Q: What does harmonic transition-state theory on optB88-vdW//rev-vdW-DF2 give for CH3OH* → CH3O* + H* on Rh(211) already carrying 5.6 × 10¹⁴ Cl adatoms/cm² (1.07 nm² cell) (remark: the same calculation in rev-vdW-DF2 missed its lab check on clean surfaces' barriers; any barrier to entering the layer is left out)?
A: The log10 of the probability of reaction per impinging gas molecule at 300 °C, provided the layer does not block it is -3.8.